First-principles data

We ran r2SCAN meta-GGA on KRbLaBiSe4 (P2/m) and found that its theoretical lowest direct band-gap energy E_dir is 2.217 eV.

When La2AsSe (Pmmn) is calculated with HSE06 hybrid DFT, the theoretical band gap is 0.00 eV.